Computed values

dissociation of adsorbed CH3CH into CH3C* and H* on Al-terminated Ni2Al3(10-11) by r2SCAN+rVV10//rev-vdW-DF2 (remark: the same calculation in rev-vdW-DF2 missed its lab check) => intrinsic activation energy of the surface step, from the adsorbed reactant 1.32 eV
reaction Mo(PhEt)2* → Mo(cyclo[C(CHCH3)CHCHCHCHCH])(PhEt)* + H* on Mo(110) precovered with 4.6 H per nm², 1.75 nm² cell, PhEt: ethylbenzene by RPBE//rev-vdW-DF2 (remark: the reactant is unbound in this method, so this means little) => intrinsic activation energy of the surface step, from the adsorbed reactant 0.49 eV
*Ir(CH2CHCH2)3 → *Ir(CH2CHCH2)2(CH2CCH2) + *H on CO*-precovered Ir(211), 7.7 CO* nm⁻², in-plane cell area 1.82 nm² by optB88-vdW//rev-vdW-DF2 (remark: the same calculation in rev-vdW-DF2 missed its lab check on clean surfaces' barriers) => intrinsic activation energy of the surface step, from the adsorbed reactant 1.03 eV, transition-state energy relative to that on the clean surface, both referenced to the gas phase 2.41 eV
the reaction CH3C(CH2)CH3* → CH3C(CH2)CH2* + H* on Hf/N-terminated HfN(100) by optB88-vdW//rev-vdW-DF2 (remark: the same calculation in rev-vdW-DF2 missed its lab check) => intrinsic activation energy of the surface step, from the adsorbed reactant 0.88 eV, transition-state energy referenced to the vapour-phase reactant -0.22 eV
the reaction cyclo[C(CH2)CHCHCHCH]* → cyclo[C(CH)CHCHCHCH]* + H* on Rh(100) by RPBE//rev-vdW-DF2 => intrinsic activation energy of the surface step, from the adsorbed reactant 1.00 eV, transition-state energy referenced to the vapour-phase reactant -1.34 eV
*NH3 → *NH2 + *H on CO*-precovered Ru(0001), 9.8 CO* nm⁻², in-plane cell area 1.02 nm² by rev-vdW-DF2 (remark: this method missed its lab check on clean surfaces' barriers) => intrinsic activation energy of the surface step, from the adsorbed reactant 1.71 eV, reverse barrier height, Eb,rev, from products at infinite separation on the surface 1.22 eV, transition-state energy relative to that on the clean surface, both referenced to the gas phase -0.05 eV
reaction SiHCl3* → SiHCl2* + Cl* on Si-terminated TaSi2(10-12) precovered with 3.9 N(CH3)2 per nm², in-plane cell area 1.53 nm² by r2SCAN+rVV10//rev-vdW-DF2 (remark: the same calculation in rev-vdW-DF2 missed its lab check on clean surfaces' barriers; the barrier may be too low, as DFT didn't follow the whole path) => intrinsic activation energy of the surface step, from the adsorbed reactant 1.33 eV, transition-state energy referenced to the vapour-phase reactant 0.97 eV
reaction Ni(Me-amd)2* → Ni(CH3NC(CH3)NCH2)(Me-amd)* + H* on Ni/Si-terminated NiSi(111) precovered with 2.6 Si per nm², 1.54 nm² cell, Me-amd: N,N'-dimethylacetamidinate by rev-vdW-DF2 (remark: this method missed its lab check on clean surfaces' barriers; the surface itself rearranges; the saddle has no imaginary mode on a rigid slab; DFT didn't follow the whole path) => intrinsic activation energy of the surface step, from the adsorbed reactant 2.37 eV
surface step HF_ads → F_ads + H_ads on D0_23-ZrAl3(110) (Al-terminated) by RPBE//rev-vdW-DF2 => intrinsic activation energy of the surface step, from the adsorbed reactant 0.18 eV, transition-state energy referenced to the vapour-phase reactant 0.10 eV
H transfer to the surface (SiH2I2* → SiHI2* + H*) on the Si-terminated C54-TiSi2(111) slab with a preadsorbed Si adlayer of 8.8 atoms nm⁻², in-plane cell area 1.36 nm² by optB88-vdW//rev-vdW-DF2 (remark: the same calculation in rev-vdW-DF2 missed its lab check on clean surfaces' barriers) => intrinsic activation energy of the surface step, from the adsorbed reactant 0.86 eV, reverse barrier height, Eb,rev, from products at infinite separation on the surface 1.44 eV, transition-state energy referenced to the vapour-phase reactant 0.21 eV
CO(a) → C(a) + O(a) over the Si/Ti-terminated Ti5Si3(0001) facet by RPBE//rev-vdW-DF2 (remark: the program warned about an electronic state) => intrinsic activation energy of the surface step, from the adsorbed reactant 1.06 eV, transition-state energy referenced to the vapour-phase reactant -0.74 eV
CH3CH(CH)NCHCNC(CH3)CH3* dissociation into CH3C(CH3)NCCHN* and CH3CHCH* on the Co/Si-terminated CoSi2(110) surface by rev-vdW-DF2 (remark: this method missed its lab check) => intrinsic activation energy of the surface step, from the adsorbed reactant 0.73 eV
reaction Al(Me-amd)(C2H5)* → Al(C2H5)* + Me-amd* on Al/Cu-terminated θ-CuAl2(101), Me-amd: N,N'-dimethylacetamidinate by r2SCAN+rVV10//rev-vdW-DF2 (remark: the same calculation in rev-vdW-DF2 missed its lab check; DFT didn't follow the whole path) => intrinsic activation energy of the surface step, from the adsorbed reactant 0.76 eV
the reaction Si3H8* → SiH3SiHSiH3* + H* on Si-terminated NiSi2(111) precovered with 8.7 Cl per nm², 1.15 nm² cell by rev-vdW-DF2 (remark: this method missed its lab check on clean surfaces' barriers; the surface itself rearranges) => intrinsic activation energy of the surface step, from the adsorbed reactant 1.73 eV, reverse barrier height, Eb,rev, from products at infinite separation on the surface 0.89 eV, transition-state energy referenced to the vapour-phase reactant 1.36 eV, transition-state energy relative to that on the clean surface, both referenced to the gas phase 1.39 eV
SiH3CH3(a) → SiH2CH3(a) + H(a) on Si-terminated Mo3Si(110) predosed to a coverage of 17.7 F atoms/nm², in-plane cell area 1.35 nm² by RPBE//rev-vdW-DF2 (remark: the surface itself rearranges; the layer rearranges into a higher form than its reference, and a lower one may exist; the reactant is unbound in this method, so this means little) => intrinsic activation energy of the surface step, from the adsorbed reactant 3.15 eV
reaction Mo(N(CH3)2)4* → Mo(N(CH3)2)3* + N(CH3)2* on Si-terminated tetragonal MoSi2(112) precovered with 3.6 N(CH3)2 per nm², in-plane cell area 1.65 nm² by r2SCAN+rVV10//rev-vdW-DF2 (remark: the same calculation in rev-vdW-DF2 missed its lab check on clean surfaces' barriers) => intrinsic activation energy of the surface step, from the adsorbed reactant 1.11 eV, transition-state energy referenced to the vapour-phase reactant 0.30 eV
surface dissociation step CH3CHCH* + * → CH3CCH* + H* on Al/Ru-terminated RuAl(110) by RPBE//rev-vdW-DF2 (remark: the saddle is mainly another motion than the bond's breaking) => intrinsic activation energy of the surface step, from the adsorbed reactant 0.51 eV
reaction Al(CH3CH(CH2)CH3)3* → Al(CH3CH(CH2)CH3)2* + CH3CH(CH2)CH3* on Al/Cu-terminated η2-CuAl(001) (axes b < c < a) by RPBE//rev-vdW-DF2 (remark: a pose with a barely broken bond is lower; the reactant is unbound in this method, so this means little) => intrinsic activation energy of the surface step, from the adsorbed reactant 0.37 eV
Al(CH3)3* ⟶ Al(CH3)2* + CH3* on Al/Ni-terminated NiAl(110) with a PF3 areal density of 3.2 per nm², in-plane cell area 0.94 nm² by RPBE//rev-vdW-DF2 (remark: it may split as it lands; the reactant is unbound in this method, so this means little) => intrinsic activation energy of the surface step, from the adsorbed reactant 0.12 eV
bond scission in Al(C2H5)3* to give Al(C2H5)2* and C2H5* on Al-terminated Al3Ta(110) with a pre-existing Cl adlayer of 7.2 atoms per nm², in-plane cell area 1.4 nm² by optB88-vdW//rev-vdW-DF2 (remark: the same calculation in rev-vdW-DF2 missed its lab check on clean surfaces' barriers; the surface itself rearranges; the layer rearranges into a lower form than its reference; the barrier may be far too high, as the path may not begin at the reactant's lowest pose; counts from the reactant's rearranged layer; the top may be too high, as its layer is in a higher form than the reactant's; may include a further rebuilding of the surface) => intrinsic activation energy of the surface step, from the adsorbed reactant 0.58 eV
reaction MoH(NH3)Cp2* → Mo(NH3)Cp2* + H* on Mo/N-terminated β-Mo2N(001) by r2SCAN+rVV10//rev-vdW-DF2 (remark: the same calculation in rev-vdW-DF2 missed its lab check; an adsorbate's ring lies on the surface, and has nearly left its metal) => intrinsic activation energy of the surface step, from the adsorbed reactant 0.26 eV
bromine transfer from adsorbed HfBr4 to the Si-terminated HfSi(210) surface (b < c < a setting) to form adsorbed HfBr3 by rev-vdW-DF2 (remark: this method missed its lab check) => intrinsic activation energy of the surface step, from the adsorbed reactant 0.38 eV, transition-state energy referenced to the vapour-phase reactant -2.42 eV
reaction OH* → H* + O* on Al/Rh-terminated RhAl(110) precovered with 5.9 Al(CH3) per nm², in-plane cell area 1.01 nm² by rev-vdW-DF2 (remark: this method missed its lab check on clean surfaces' barriers; the surface itself rearranges; the layer rearranges into a higher form than its reference, and a lower one may exist; only an estimate, as no saddle converged) => intrinsic activation energy of the surface step, from the adsorbed reactant 1.63 eV
reaction Pt(CH3)2(CO)2* → Pt(CH3)(CO)2* + CH3* on Si-terminated PtSi(011) (axes b < a < c) precovered with 15.8 Si per nm², in-plane cell area 1.58 nm² by r2SCAN+rVV10//rev-vdW-DF2 (remark: the same calculation in rev-vdW-DF2 missed its lab check on clean surfaces' barriers; the surface itself rearranges; the barrier may be too high, as the path starts above the reactants' lowest state; the search may have missed a lower arrangement of the layer) => intrinsic activation energy of the surface step, from the adsorbed reactant 0.66 eV
the reaction CH2C(O)CHC(O)O* → CH2C(O)CHCO* + O* on Pt(111) by RPBE//rev-vdW-DF2 => intrinsic activation energy of the surface step, from the adsorbed reactant 1.53 eV
dissociation of adsorbed HF into adsorbed F and H on Si-terminated ZrSi2(021), lattice axes ordered c < a < b by rev-vdW-DF2 (remark: this method missed its lab check) => intrinsic activation energy of the surface step, from the adsorbed reactant 0.02 eV, transition-state energy referenced to the vapour-phase reactant -0.43 eV